Zr at the La position in CaCo4Ge4La (space group P4/mmm) (site fraction 1/4) was studied in r2SCAN meta-GGA, where its near-Fermi-level density of states (DOS, window half-width ≈ 0.4 eV) equals 0.605 states/eV per atom.
Within r2SCAN meta-GGA, Ti at the Al position in D03 AlFe3 (site fraction 1/8) (remark: doubtful) is found to have a near-Fermi-level density of states (DOS, window half-width ≈ 0.4 eV) of 0.706 states/eV per atom, a spin polarisation of the electronic states near the Fermi level of -49.46 %, a net spin magnetic moment per cell of 58.44 Bohr magnetons and a maximum spin magnetic moment on a single atom of 2.686 Bohr magnetons.
Within DFT-LDA, MoNi9Ti2 (space group P4/mmm) is found to have a near-Fermi-level density of states (DOS, window half-width ≈ 0.4 eV) of 1.141 states/eV per atom.
The neutral In vacancy in Au2InMg7 (space group I4/mmm) (supercell of 50 atoms) was studied in AM05, where its near-Fermi-level density of states (DOS, window half-width ≈ 0.4 eV) equals 0.381 states/eV per atom.